C12H18N4Se2 (space group C2/c, No. 15) was studied in r2SCAN+rVV10, where its formation energy equals -0.07 eV/atom.
Within DFT (r2SCAN), Ta4TiBa3O15 (space group Pc, No. 7) is found to have a formation energy of -3.30 eV/atom.